{"formula": "hydroxylated wurtzite ZnO(0001), with 5.6 bridging OH per nm²", "case": "surface O atom (bonded to H and Zn, and to Si of the adsorbate; donating an H bond to O; 0.5 Å above the adsorbate-free surface's top heavy atom) beside reacted SiH2I2 (split into SiH2 (on O) and 2 × I (on Zn)), coverage 0.92 per nm²", "xc": "r2SCAN on r2SCAN+rVV10 geometries", "remark": "the slab has an unscreened polarization field; other products may be lower", "ground-state Bader charge of O [e]": -1.51, "Q_Bader of O (final state, incl. core-hole charge) [e]": -0.92}
{"formula": "β-gallium sesquioxide", "sg": "C2/m", "case": "magnesium–tin defect pair (Mg_Ga–Sn_Ga), charge 0, on the Ga site with 6 O at 1.94 to 2.07 Å, atom: O with 1 Ga at 1.82 Å, 1 Sn at 1.99 Å and 1 Mg at 2.04 Å, 2.0 Å from the defect", "xc": "r2SCAN", "ground-state Bader charge of O [e]": -1.33, "shift in the QTAIM atomic charge of O from its value in the defect-free crystal [e]": -0.03}
{"formula": "monoclinic zirconium(IV) oxide", "sg": "P2_1/c", "case": "magnesium–titanium defect pair (Mg_Zr–Ti_Zr), charge -2", "xc": "r2SCAN", "Bader charge of one O atom 0.6 Å from the defect center [e]": -1.20, "Bader charge of one O atom 2.3 Å from the defect center [e]": -1.26, "Bader charge of one O atom 2.4 Å from the defect center [e]": -1.38, "Bader charge of one O atom 2.5 Å from the defect center [e]": -1.25, "Bader charge of one Zr atom 2.7 Å from the defect center [e]": 2.65, "O Bader charge (mean of 3 atoms, 2.9 Å from defect centre) [e]": -1.34}
{"formula": "cuprite (red copper oxide)", "case": "zinc substituting for copper, charge -1", "xc": "r2SCAN", "O Bader charge (mean of 2 atoms, 2.0 Å from defect centre) [e]": -1.13, "Bader charge of one Cu atom 2.5 Å from the defect center [e]": 0.50, "Cu Bader charge (mean of 4 atoms, 2.7 Å from defect centre) [e]": 0.52, "Cu Bader charge (mean of 2 atoms, 3.1 Å from defect centre) [e]": 0.53, "O Bader charge (mean of 2 atoms, 3.2 Å from defect centre) [e]": -1.09, "Bader charge of one Cu atom 3.4 Å from the defect center [e]": 0.54}
{"formula": "Ta5N6", "sg": "P63/mcm", "case": "interstitial O, another low site, O next to 4 Ta and 6 N, 1.79 Å from the nearest ideal Ta site", "xc": "r2SCAN", "remark": "the real crystal is probably full of vacancies, unlike this ideal one", "partial charge on oxygen from Bader analysis [e]": -1.20, "volume of the O atom's Bader basin [Å³]": 6.7}
{"formula": "amorphous HfO2 sandwiched between Ti3AlC(001) electrodes", "case": "added O atom (bonded to 6 Ti at 2.06 to 2.15 Å; 2.0 Å into the electrode from the electrode's outer plane) at O on C's site (2.0 Å into the electrode from the electrode's outer plane) in a stack", "xc": "r2SCAN", "remark": "one small model of the interface; the stack's own moments are left out", "ground-state Bader charge of O [e]": -1.54}
{"formula": "amorphous HfO2 with 6.7 OH groups/nm²", "case": "surface O atom (bonded to 3 Hf; 3.9 Å below the adsorbate-free surface's top heavy atom) beside intact adsorbed NbCl5, coverage 0.84 per nm²", "xc": "r2SCAN on r2SCAN+rVV10 geometries", "remark": "one small patch, and a learned potential made the glass; a bond of the surface opens", "ground-state Bader charge of O [e]": -1.27, "Q_Bader of O (final state, incl. core-hole charge) [e]": -0.78}
{"formula": "hexagonal lanthanum sesquioxide", "sg": "P-3m1", "case": "aluminum–vacancy defect pair (Al_La–V_O), charge +2, on the O site with 6 La at 2.73 Å and the O site with 4 La at 2.37 to 2.45 Å", "xc": "r2SCAN", "Bader charge of one O atom 4.8 Å from the defect center [e]": -1.50, "Bader charge of one La atom 4.8 Å from the defect center [e]": 2.08, "Bader charge of one O atom 5.0 Å from the defect center [e]": -1.37, "Bader charge of one O atom 5.2 Å from the defect center [e]": -1.37, "Bader charge of one La atom 5.2 Å from the defect center [e]": 2.09, "Bader charge of one La atom 5.4 Å from the defect center [e]": 2.10}
{"formula": "(101) surface of α-cristobalite SiO2 with OCH3 at a coverage of 4.9 nm⁻²", "case": "O atom (in HO2; bonded to O, and to C of the surface) of reacted O2 (turned into HO2 (with H from the slab, on C)), coverage 0.61 per nm²", "xc": "r2SCAN on r2SCAN+rVV10 geometries", "remark": "other products may be lower; less sure, as electrons probably drifted into a level that the hole pulls down", "Q_Bader of O (final state, incl. core-hole charge) [e]": -0.31, "ΔN_Bader of the adsorbate (core-hole state minus ground state, overestimates charge transfer)": 0.35}
{"formula": "Ti2CN", "sg": "I4_1/amd", "case": "oxygen diffusing interstitially, at rest O takes a site of N and pushes that atom out, at the highest saddle for diffusion in three dimensions, O next to 2 C and 4 Ti and 1 N", "xc": "r2SCAN", "partial charge on oxygen from Bader analysis [e]": -1.07, "volume of the O atom's Bader basin [Å³]": 7.2}
{"formula": "hafnium zirconate", "sg": "Pc", "case": "tantalum–vacancy defect pair (Ta_Hf–V_O), polar orthorhombic phase, Hf and Zr in alternate (001) planes, charge +1, on the O site with 2 Hf at 2.13 to 2.25 Å and 2 Zr at 2.13 to 2.26 Å, atom: O with 1 Ta at 1.93 Å, 1 Hf at 2.20 Å and 1 Zr at 2.24 Å, 1.9 Å from the defect", "xc": "r2SCAN", "ground-state Bader charge of O [e]": -1.27, "shift in the QTAIM atomic charge of O from its value in the defect-free crystal [e]": 0.05}
{"formula": "α-Al2O3(1-102) after hydroxylation, with 4.1 OH/nm² in terminal and 4.1 OH/nm² in bridging positions", "case": "O atom (bonded to H and C, and to Al of the surface; donating an H bond to O) of intact adsorbed acetic acid, coverage 0.82 per nm²", "xc": "r2SCAN on r2SCAN+rVV10 geometries", "remark": "a bond of the surface opens", "ground-state Bader charge of O [e]": -1.28, "Q_Bader of O (final state, incl. core-hole charge) [e]": -0.80, "ΔN_Bader of the adsorbate (core-hole state minus ground state, overestimates charge transfer)": 0.27}
{"formula": "TiN(001)/m-HfO2(010)/TiN(001) stack with 7.5 extra O atoms per nm²", "case": "O atom (bonded to 1 Al at 1.83 Å and 2 Hf at 2.02 to 2.19 Å; bonded to the added Al; 1.9 Å into the monoclinic HfO2(010) from the electrode's outer plane) at Al on Ti's site (in the electrode's outer plane) in a stack", "xc": "r2SCAN", "remark": "one small model of the interface", "ground-state Bader charge of O [e]": -1.46, "occupancy gain of the atom carrying the core hole (states within about ±1 eV of EF)": 0.00}
{"formula": "bare (100)-oriented copper surface", "case": "O atom (bonded to C, and to 2 Cu of the surface; one of 2 alike) of intact adsorbed Mo(CO)6, coverage 0.99 per nm²", "xc": "r2SCAN on r2SCAN+rVV10 geometries", "remark": "at best metastable, as a reacted form is lower", "ground-state Bader charge of O [e]": -1.16, "Q_Bader of O (final state, incl. core-hole charge) [e]": -0.79, "ΔN_Bader of the adsorbate (core-hole state minus ground state, overestimates charge transfer)": 0.96}
{"formula": "Si0.5Ge0.5(100) with OH and H coadsorbed at the Si and Ge sites, respectively, of every dimer, on alternate sides of the row", "case": "surface O atom (bonded to Si and Ge; 1.3 Å below the adsorbate-free surface's top heavy atom) beside reacted F2 (split into 2 × F (on Si)), coverage 0.82 per nm²", "xc": "r2SCAN on r2SCAN+rVV10 geometries", "remark": "one random arrangement of the alloy; other products may be lower", "ground-state Bader charge of O [e]": -1.47, "Q_Bader of O (final state, incl. core-hole charge) [e]": -0.88}
{"formula": "hydroxyl-terminated bixbyite In2O3(111) with 3.4 bridging OH groups per square nanometer", "case": "surface O atom (bonded to In, and to Sn of the adsorbate; accepting an H bond from O; 0.7 Å above the adsorbate-free surface's top heavy atom) beside the adsorbed product of the step O-H* + Sn(NMe2)4 → O-Sn(NMe2)3* + HNMe2, coverage 0.56 per nm²", "xc": "r2SCAN on r2SCAN+rVV10 geometries", "remark": "the product may have lower forms", "ground-state Bader charge of O [e]": -1.24, "Q_Bader of O (final state, incl. core-hole charge) [e]": -0.76}
{"formula": "HfSiO4", "sg": "I41/amd", "case": "La on Hf's site next to P on Si's site, charge -2", "xc": "r2SCAN", "O Bader charge (mean of 2 atoms, 3.1 Å from defect centre) [e]": -1.50, "Bader charge of one Si atom 3.1 Å from the defect center [e]": 3.13, "Bader charge of one O atom 3.2 Å from the defect center [e]": -1.50, "Bader charge of one O atom 3.7 Å from the defect center [e]": -1.50, "Bader charge of one Hf atom 3.7 Å from the defect center [e]": 2.72, "Bader charge of one O atom 3.9 Å from the defect center [e]": -1.46}
{"formula": "orthorhombic Hf0.5Zr0.5O2 capacitor with TiN(111) electrodes", "case": "O atom (bonded to 2 Hf at 2.06 to 2.24 Å and 2 Zr at 2.19 to 2.25 Å; 3.3 Å from the defect's centre; 4.1 Å into the orthorhombic Hf0.5Zr0.5O2 from the electrode's outer plane that the polarization points towards) at interstitial O (1.4 Å outside the electrode's outer plane that the polarization points towards) in a stack", "xc": "r2SCAN", "remark": "one small model of the interface; the stack's own moments are left out", "ground-state Bader charge of O [e]": -1.41}
{"formula": "tungsten hemicarbide", "sg": "P-31m", "case": "oxygen diffusing interstitially, at the highest saddle for diffusion in three dimensions, O next to 4 W and 3 C", "xc": "r2SCAN", "partial charge on oxygen from Bader analysis [e]": -1.16, "volume of the O atom's Bader basin [Å³]": 8.0}
{"formula": "rutile titanium(IV) oxide", "case": "rhodium substituting for titanium, charge -1, atom: O with 2 Ti at 1.92 Å and 1 Rh at 2.00 Å, 2.0 Å from the defect", "xc": "r2SCAN", "ground-state Bader charge of O [e]": -1.07, "shift in the QTAIM atomic charge of O from its value in the defect-free crystal [e]": 0.10}
{"formula": "cobalt metal", "sg": "P6_3/mmc", "case": "decohesion at a (0001) layer of interstitial oxygen atoms, 4.78 O per nm² or 1 per 4 primitive cells of the plane, neutral cell, cut between atomic planes 1.98 Å apart, with O on the relaxed surface after cleaving", "xc": "PBEsol", "partial charge on oxygen from Bader analysis [e]": -0.90, "minimum O-Co distance [angstrom]": 1.826, "z(O) − z(topmost host atom) [angstrom]": 1.10, "O site moment, m(O) [μB]": 0.11}
{"formula": "hydroxylated MgO(111), with 13.1 bridging OH per nm²", "case": "surface O atom (bonded to 2 H and 3 Mg; donating 2 H bonds to O; 0.3 Å above the adsorbate-free surface's top heavy atom) beside reacted WF6 (split into F5OW (with O from the slab, with no bond to the surface) and F (on Mg)), coverage 1.09 per nm²", "xc": "r2SCAN on r2SCAN+rVV10 geometries", "remark": "other products may be lower", "ground-state Bader charge of O [e]": -1.47, "Q_Bader of O (final state, incl. core-hole charge) [e]": -0.93}
{"formula": "m-HfO2(010) between two Mo(110) contacts (5.6 extra O/nm²)", "case": "O atom (bonded to 3 Hf at 2.07 to 2.13 Å; 2.3 Å from the defect's centre; 3.7 Å into the monoclinic HfO2(010) from the electrode's outer plane) at an O vacancy (1.7 Å into the monoclinic HfO2(010) from the electrode's outer plane) in a stack", "xc": "r2SCAN", "remark": "one small model of the interface", "ground-state Bader charge of O [e]": -1.38, "occupancy gain of the atom carrying the core hole (states within about ±1 eV of EF)": -0.01}
{"formula": "C-type yttrium sesquioxide", "case": "germanium–germanium defect pair (Ge_Y–Ge_Y), charge +2, on the Y site with 6 O at 2.25 to 2.33 Å, atom: O with 1 Ge at 1.79 Å and 2 Y at 2.40 to 2.42 Å, 1.8 Å from the defect", "xc": "r2SCAN", "ground-state Bader charge of O [e]": -1.36, "shift in the QTAIM atomic charge of O from its value in the defect-free crystal [e]": 0.11}